Simulation summary

Calculations on a Ga atom (bonded to 5 O; 3.97 Å from the defect) at an O vacancy holding one H (charge +1; as H on metal; the missing O was bonded to 2 In and 1 Ga; nearest metals In at 2.0 Å, Ga at 2.0 Å, In at 2.1 Å, Ga at 3.0 Å and In at 3.5 Å) in amorphous InGaZnO4 of low density (5.24 g/cm³) with HSE06 on r2SCAN geometries (remark: such values missed their lab check; a learned potential made the glass) yield a quadrupole coupling C_Q of ⁷¹Ga of -9.1 MHz.